Calculated properties

formula	space group	method	remark	density [g/cm³]	lab value
SrGeMoO5	No. 15	r2SCAN+U	elastically unstable	5.19	-
Ba6Co7F26	No. 8	r2SCAN+U	-	5.19	-
C5H4O4	Cmcm	r2SCAN+rVV10	-	1.67	-
tetrahedrite Cu12Sb4S13	-	r²SCAN	-	5.06	density 5.024 g/cm³ (tetrahedrite, 299 K, X-ray cell volume)